According to r2SCAN, a neutral P vacancy (next to 3 B) in Ga2B3P5 (Imm2) (30-atom cell) has a mean radial shift ⟨Δr⟩ of the defect's first neighbours (negative if inward) of 0.129 Å and a maximum host-atom displacement of 2.370 Å.
According to rev-vdW-DF2, neutral N_{i} in InSc5N6 (Pmmm) (relative to the pure elements, supercell of 48 atoms) (remark: doubtful: it includes the strain energy of another functional's geometry) has a ΔE_f of 3.55 eV.
According to HSE06, the (10-10) surface plane of YMg5 (R32) (t_film = 4.8 Å) has an average DOS within approximately ±0.2 eV of the Fermi level of 0.669 states/eV per atom.
According to PBEsol, Ni_{Ir} (site 1 of 3) in Ir5Ta3 (Cmmm) (1-in-20 replacement) has a ΔE_sub of 0.65 eV.
At the MACE-MPA-0 (machine-learned potential) level, InNi4Sb (Cmcm) (remark: without LO-TO splitting) shows a top zone-centre optical mode of 236 1/cm.
At the PBEsol level, In substituting for Pd in SrPd3CuB (P6/mmm) (1 in 18) shows an average DOS within approximately ±0.4 eV of the Fermi level of 0.341 states/eV per atom.
At the r2SCAN level, AlB2As2Sb (P3m1) shows a bulk modulus B of 96 GPa.
According to LC-ωPBE, neutral Sn_{As} in SnGaBa2As (P-1) (30 atoms per supercell) has a net spin magnetic moment per cell of 1 μB and a maximum local spin moment of 0.313 μB.
According to vdW-DF2, the (101) surface plane of CuNi2 (I4_1/amd) (t_film = 10.3 Å) has an average DOS within approximately ±0.2 eV of the Fermi level of 1.260 states/eV per atom, a degree of spin polarisation around E_F of -68.14 % and a maximum local spin moment of 0.670 μB.
According to TM, the (100) surface plane of AlCu2LaMg (I-4m2) (t_film = 8.3 Å) (remark: doubtful) has an average DOS within approximately ±0.2 eV of the Fermi level of 0.874 states/eV per atom.
At the HSE06 level, GaRhSr2 (R3m) (remark: doubtful) shows a mean Fermi speed of 5.063 10⁵ m/s.
At the PBEsol level, Li7KO4 (P-43m) shows an electron effective mass of 0.60 m_e.